Computed values

Compound & Symmetry & System & Method & Remark & Surface energy [J m⁻²] \\
\hline
TaRu3Al2 & P4/mmm & (110) surface, 6.5 Å film & HISS+SOC & doubtful: it includes the strain energy of another functional's geometry & 3.0 \\
Pt2AgCu4 & R3m & (11-20) surface, 6.7 Å film & HSE06 & doubtful: it includes the strain energy of another functional's geometry & 1.6 \\